{"formula": "CdCsMgNaSb2", "sg": "Cm", "xc": "SevenNet-0 (machine-learned potential)", "mixing energy relative to CsNaCd2Sb2 and CsNaMg2Sb2 in the P-3m1 structure [meV per atom]": 10.39}